Computed values

Task: estimate the PBEsol (partly with r2SCAN force constants) + T-matrix and Boltzmann transport result for an interstitial Ta atom (Ta_i) in cubic BAs (charge state +1, free-carrier scattering neglected, defect concentration 1 × 10²⁰ cm⁻³) (remark: the same calculation in r2SCAN missed its lab check on dopants that give free carriers; from a small supercell, whose images affect the defect strongly).
Answer: lattice thermal conductivity at 300 K with defect scattering from force-constant changes only (defect mass neglected) 81.9 W m⁻¹ K⁻¹

Q: What does ωB97M-V/SMD//B3LYP-D4 give for B–O bond cleavage in B(OH)2-OB(OH)2 (a cluster model of B2O3) by H3PO4 in aqueous solution (3 additional explicit water molecules, 1 M etchant, associative mechanism) (remark: this method missed its lab check)?
A: The reactant-complex free energy at 25 °C, referenced to the free reactants is 24.8 kJ/mol, the relative Gibbs energy of TS1 (B-O formation, 25 °C, separated reactants taken as zero) is 42.3 kJ/mol, the ΔG of the first intermediate (adduct) vs. separated reactants at 25 °C is 40.5 kJ/mol, the relative Gibbs energy of the adduct INT2 (25 °C, separated reactants as zero) is 45.1 kJ/mol, the relative Gibbs energy of TS3 (B-O scission, 25 °C, separated reactants = 0) is 45.7 kJ/mol and the G(product complex) − G(separated reactants) at 25 °C is 16.2 kJ/mol.

Task: estimate the RPBE result for Al at the coincidence interface of Ru(0001) with N-terminated TiN(111) (one solute atom per 1.01 nm², matched at 16:13 surface cells, rotated by 13.9°, TiN strained by 0.3% and 0.3%) (remark: the same calculation in r2SCAN missed its lab check; an idealized interface, with no sites tried inside the TiN).
Answer: Rice-Wang ΔW_sep per solute, solute retained on the cleaved Ru surface (< 0 embrittling) -0.04 eV

Q: What does one-shot HSE06 on r2SCAN+rVV10 orbitals and geometries give for an unsupported 6-cation-layer (101) slab cleaved from ferroelectric o-ZrO2 (Pca21) (polarization along c, 1 F⁻ adsorbed on the positive surface and 1 O replaced by F on the negative surface per 37 Å² cell) (remark: not checked against measurements; the k-mesh can miss a band edge)?
A: The E_vac − E_CBM(bulk) at the positive polar face is 2.08 eV and the Eea relative to the bulk conduction-band edge (negatively polarised face) is 2.86 eV.

Task: estimate the ωB97M-V//ωB97X-D3(BJ) result for the gas-phase dissociation SiH3(OH)⁺ → SiH2(OH) + H⁺ (remark: not checked against measurements).
Answer: dissociation energy (T = 0 K) 6.57 eV

Q: What does r2SCAN-D4//ωB97X-D3(BJ) give for the gas-phase dissociative electron attachment e⁻ + SiMe(NCO) → Si(NCO) + CH3⁻ (remark: not checked against measurements)?
A: The thermodynamic threshold energy at 0 K is 2.99 eV.

Q: What does PBE0-D3(BJ) on r2SCAN+rVV10 geometries give for one H2 molecule in InGaZnO4 in non-crystalline form (site: bottleneck of one cell, ring atoms: 2 Ga, 1 In, 2 Zn, 5 O, center to nearest atom of undisturbed glass: 1.55 Å, closest contact: H–O 1.86 Å) (remark: not checked against measurements; a learned potential made the glass; bonds of the glass change; for the intact gas, which may also react with the glass; the energy may include a settling of the glass)?
A: The diffusion energy barrier ΔE_diff (top of the easiest pathway through the glass, with the lowest-energy site as zero) is 1.42 eV.

Task: estimate the HSE result for Au on Si's site next to interstitial H in diamond cubic Si (Fd-3m) (net spin 2 μB at charge 0 and 1 μB at charge -1) (remark: the spin is unsure; one vibration describes it poorly; such values missed their lab check).
Answer: S (q = 0, from the q = -1 geometry) 8.3, ħω_eff, charge state q = 0, along the 0/-1 configuration coordinate 23 meV, S (q = -1, from the q = 0 geometry) 11, ħω_eff, charge state q = -1, along the 0/-1 configuration coordinate 16 meV, full width at half maximum of the emission band at 0 K for electron capture at charge 0 0.06 eV and emission linewidth at 0 K for hole capture by the -1 charge state 0.07 eV

Q: What does CCSD(T)//ωB97X-D3(BJ) give for the gas-phase addition reaction of MoO2I2 with SiH2Cl2 giving MoO(SiH2ClO)ClI2 (remark: not checked against measurements; its basis overbinds saddles with such heavy atoms, so the barrier is probably too low)?
A: The ΔH‡ (298 K, singlet path, vs. separated reactants) is 78.0 kJ/mol.

Task: estimate the one-shot HSE06 on r2SCAN+rVV10 orbitals and geometries result for a freestanding anatase (I41/amd) TiO2 (001) slab with 6 cation layers (lattice relaxed parallel to the surface, original as-cut areas, both faces bare) (remark: not checked against measurements; one-shot gaps come out too wide in this compound; the k-mesh can miss a band edge).
Answer: mean of the top- and bottom-surface EAs 3.80 eV and computed E_gap (counting any surface states) 4.50 eV

Task: estimate the rev-vdW-DF2 result for BOC(CF3)(CHC(CF3)(O))* on Ru(0001) (remark: this method missed its lab check).
Answer: ΔEf (references: BH3(g), H2O(g), CH4(g), HF(g), H2(g)) 5.97 eV

Task: estimate the r2SCAN on r2SCAN+rVV10 geometries result for a C atom (bonded to 3 H and Al; one of 2 alike) of intact adsorbed AlMe3 on clean NiAl(110) slab (adsorbate coverage of 1.08 per nm²).
Answer: C Bader charge (ground state) -0.71 e, Bader atomic charge q(C) in the core-hole final state, hole charge counted -1.34 e and Bader electrons gained by the adsorbate upon core-hole creation (overestimates the charge transfer) 0.44

Q: What does LAK on r2SCAN geometries give for a Ga atom (bonded to 4 O; 3.37 Å from the defect) at interstitial H (charge +1; as a hydroxyl; nearest metals Ga at 2.5 Å, Zn at 2.6 Å, Zn at 2.6 Å, Ga at 2.7 Å and In at 2.7 Å) in amorphous phase of In-Ga-Zn-O with 1:1:2 cation stoichiometry (remark: such values missed their lab check; a learned potential made the glass)?
A: The ⁷¹Ga QCC (C_Q) is 7.5 MHz.

Q: What does ωB97M-V/SMD//B3LYP-D4 give for the fourth transition state in the aqueous cleavage of the Si-O bond of SiF3-OB(OH)2 (a cluster model of borosilicate glass) by water (helped by H3PO4) (3 further explicit waters, etchant at 1 mol/L, associative path; at this point: Si-O breaks)?
A: The Wiberg bond index of the Si–O bond to the leaving group is 0.24, the charge of the central Si in Knizia's intrinsic atomic orbital scheme is 2.06 e and the IAO partial charge of the leaving oxygen atom is -0.71 e.

Task: estimate the r²SCAN result for an isolated 3.01 nm thick (111) slab of AlRh (#221) (35-atomic-layer slab with two Al-terminated surfaces) (remark: this method missed its lab check on elements' work functions).
Answer: Φ 4.70 eV

Q: What does HSE give for a Ge–H defect pair (Ge_Al–H_i) in α-Al2O3 (charge +1, spin 1/2, about C1 symmetry, nucleus: O with 1 H at 0.99 Å and 3 Al at 1.90 to 2.08 Å, 2.45 Å from the atom with the most spin) (remark: this charge is never the stable one)?
A: The ¹⁷O HFC principal value Aii (lowest in magnitude) is -82.0 MHz, the intermediate-magnitude principal value of the ¹⁷O hyperfine tensor is -82.4 MHz, the ¹⁷O A-tensor eigenvalue of largest magnitude is -91.6 MHz and the core contribution to the ¹⁷O Fermi contact term is 0.54 MHz.

Q: What does transition-state theory on r2SCAN+rVV10 give for the reaction [C5H14NSi]* + HfI4 → I* + [C5H14NSi]HfI3* at a full inhibitor layer of (dimethylamino)trimethylsilane (bound by SiMe3(NMe2) → SiC5H14N* + ½ H2; 2.0 per nm²) on bare W(110) (1.48 nm² cell, gas at 10 Pa) (remark: not checked against measurements; the product can fall back, so it assumes a further step that takes 1 s; the top may be a constrained point on the way into the layer; with estimated vibrations)?
A: The log10 of the site-normalized net reaction rate in s⁻¹ at 150 °C, with competing channels neglected is -9.5, the log10 of the site-normalized net reaction rate in s⁻¹ at 250 °C, with competing channels neglected is -9.7 and the log10 of the site-normalized net reaction rate in s⁻¹ at 350 °C, with competing channels neglected is -10.4.

Q: What does LAK + Landauer transport give for the Σ5 (001) twist grain boundary in fcc Rh (remark: the same calculation in r2SCAN missed its lab check)?
A: The specific resistance is 0.375 fΩ m², the 1 − T̄ (T̄ = mean electron transmission probability) is 47.3 % and the area-normalised Landauer conductance, G/A is 1.263 ×10¹⁵ S/m².

Q: What does HSE give for YMgPd (P-62m) (r2SCAN structure)?
A: The areal ballistic conductance for transport normal to the (0001) plane is 0.587 ×10¹⁵ S/m², the areal ballistic conductance for transport normal to the (10-10) plane is 0.330 ×10¹⁵ S/m², the areal ballistic conductance for transport normal to the (11-20) plane is 0.330 ×10¹⁵ S/m² and the areal ballistic conductance for transport normal to the (10-11) plane is 0.552 ×10¹⁵ S/m².

Q: What does harmonic transition-state theory on optB88-vdW//rev-vdW-DF2 give for CH3I(ads) → CH3(ads) + I(ads) on Al-terminated Al3Ta(110) (remark: the same calculation in rev-vdW-DF2 missed its lab check on barriers)?
A: The lg(k_fwd/s⁻¹) at 200 °C is 7.6, the lg(k_fwd/s⁻¹) at 300 °C is 8.5, the lg(k_fwd/s⁻¹) at 400 °C is 9.1, the log10 kb (s⁻¹ per site, unit coverages) at 300 °C is -6.7 and the base-10 logarithm of the reactive sticking coefficient at 300 °C is -2.3.

Q: What does r²SCAN give for a substitutional Zn impurity at the Si site (Zn_Si) in zincblende Si0.5Ge0.5 (#216) (ordered alloy, lowest-energy configuration for each charge state) (remark: not checked against measurements)?
A: The min eig(Pij), elastic dipole tensor, q = -1, EF − E_VBM = 0 (positive for expansion) is -3.7 eV, the elastic dipole P_mid (intermediate eigenvalue, positive for outward expansion of the crystal), charge -1, EF = VBM is 3.8 eV and the maximum eigenvalue of the elastic dipole tensor Pij for q = -1 and EF = E_VBM (positive = expansive) is 3.8 eV.

Task: estimate the r2SCAN ΔSCF result for an O atom (neighbours Ga at 1.89 Å (which has 4 O), Ga at 1.93 Å (5 O), Zn at 2.15 Å (4 O), Zn at 2.22 Å (4 O); 2.39 Å from the defect) at interstitial H (charge -1; as H on metal; nearest metals Ga at 1.6 Å, Zn at 2.1 Å, Ga at 2.7 Å, Ga at 3.1 Å and Ga at 3.2 Å) in amorphous In-Ga-Zn oxide (In:Ga:Zn = 1:2:1) (remark: not checked against measurements; a learned potential made the glass; usually not the lowest form at this charge; includes a lasting rearrangement of the glass; without the cell's charged background, about 0.2 eV higher per unit of positive charge).
Answer: O 1s binding energy relative to the average for oxygen in the defect-free film 0.31 eV

Q: What does rev-vdW-DF2 give for PtBr3 (#148) (remark: not checked against measurements)?
A: The enthalpy of formation (from solid Pt and Br₂ gas) is -0.47 eV per atom.

Q: What does r2SCAN+rVV10 give for the band of the rock of CH3 bonded to N (mixed with the rock of CH3 bonded to C; the lower in wavenumber of 2 such; 5 modes per cell) at the reacting site after the step N-H* + Hf(NEtMe)4 → N-Hf(NEtMe)3* + HNEtMe on α-cristobalite SiO2(101) with 4.9 NH2 per nm² (1.6 nm² cell) (remark: not checked against measurements; one of several forms of this termination; the product may have lower forms)?
A: The IR intensity per cell with the field normal to the surface is 5.7 km/mol.

Q: What does GGA-PBEsol give for LaAlO3 (perovskite) ((111) epitaxial film at a biaxial misfit strain of 0%, C2/c phase, pseudocubic axes chosen so that a ≤ b ≤ c) (remark: not checked against measurements)?
A: The unit-cell dimension a is 3.771 Å, the b is 3.785 Å, the unit cell parameter c is 3.786 Å, the Vf.u. is 54.04 Å3, the average cation–anion–cation bond angle between linked octahedra is 168.2 ° and the maximum lattice angle deviation from 90° is 0.2 °.

Q: What does r2SCAN+rVV10 give for Si on Mo's site in 2H-MoTe2 (P63/mmc)?
A: The distance between Si and its nearest neighbor Te in the +2 charge state is 2.62 Å, the off-center displacement of Si (charge state +2) is 1.14 Å, the distance between Si and its nearest neighbor Te in the 0 charge state is 2.62 Å, the off-center displacement of Si (charge state 0) is 0.98 Å, the distance between Si and its nearest neighbor Te in the -1 charge state is 2.61 Å and the off-center displacement of Si (charge state -1) is 0.92 Å.

Task: estimate the harmonic transition-state theory on r2SCAN+rVV10//rev-vdW-DF2 result for the reaction NH2* + NH* → NH3* + N* on Hf/N-terminated HfN(100) (remark: the same calculation in rev-vdW-DF2 missed its lab check on barriers; the program warned about an electronic state).
Answer: lg(kf/s⁻¹) at 200 °C, site-normalised, unit coverages -2.9, lg(kf/s⁻¹) at 300 °C, site-normalised, unit coverages 0.1 and lg(kf/s⁻¹) at 400 °C, site-normalised, unit coverages 2.2

Q: What does ωB97M-V//ωB97X-D3(BJ) give for gaseous IrH2 (name: iridium dihydride) (remark: a ground state's spin is unsure)?
A: The iridium 5d content of the orbital containing the added electron in the relaxed negative ion is 61 %, the iridium 6s content of the orbital containing the added electron in the relaxed negative ion is 34 %, the fraction of the relaxed anion's excess-electron orbital outside the occupied free-atom shells is 5 % and the rms radius of the anion orbital holding the extra electron after geometry relaxation is 1.7 Å.

Task: estimate the PBEsol on r2SCAN geometries result for Al on Hf's site (3.0 Å into the monoclinic HfO2(010) from the electrode's outer plane; nearest its centre are Al at 0.0 Å, O at 1.9 Å and O at 1.9 Å) in a stack of monoclinic HfO2(010) between W(110) electrodes with 5.6 more O per nm² (remark: atoms' shifts narrowly missed their lab check; one small model of the interface).
Answer: change in O 1s binding energy on introducing the defect (initial-state model, single-atom value, 3rd highest among 3 kinds of site 1.9 Å from the defect centre) -0.31 eV, defect-induced O 1s BE shift without final-state effects (one atom 1.9 Å from the defect center, 2nd highest signed value of the 3 site types there) -0.24 eV, defect-induced O 1s XPS binding energy shift in the initial-state approximation for the one atom of the highest-valued of 3 types located 1.9 Å from the center of the defect -0.15 eV, initial-state ΔBE(O 1s) due to the defect (single atom, lower ΔBE of 2 site types 2.0 Å from defect center) -0.35 eV, mean initial-state O 1s core-electron binding energy shift (ΔCEBE) induced by the defect on 2 atoms lying 2.0 Å from its centre, the higher in value of 2 classes at that radius -0.15 eV and defect-induced Hf 4f BE shift without final-state effects (mean of 2 atoms 3.2 Å from the defect center) 0.05 eV

Task: estimate the r2SCAN on r2SCAN+rVV10 geometries result for a Cl atom (in Cl4Mo; bonded to Mo, and to Mo of the surface; one of 2 alike) of the adsorbed product of the step MoCl5 → MoCl4* + Cl* on clean Mo(110) (adsorbate coverage of 0.89 per nm²) (remark: the product may have lower forms).
Answer: Cl Bader charge (ground state) -0.61 e, Bader atomic charge q(Cl) in the core-hole final state, hole charge counted -0.06 e, Bader electrons gained by the adsorbate upon core-hole creation (overestimates the charge transfer) 0.68 and max–min spread in initial-state Cl 2p3/2 chemical shifts among like atoms 0.05 eV

Task: estimate the scalar-relativistic MP2 result for an isolated Co⁰–Xe⁰ atom pair (head-on impact, CM-frame energies, lowest electronic state obtained) (remark: not checked against measurements; less sure, as one determinant describes the pair poorly).
Answer: distance of closest approach r0 at E = 1 eV 2.075 Å

Q: What does LAK on r2SCAN geometries give for an O atom (bonded to 2 Ga and 1 Zn at 1.83 to 1.98 Å) in amorphous phase of In-Ga-Zn-O with 2:3:1 cation stoichiometry (melt-quench model no. 2, without defects) (remark: such values missed their lab check; a learned potential made the glass)?
A: The ¹⁷O quadrupolar coupling constant C_Q is 4.91 MHz.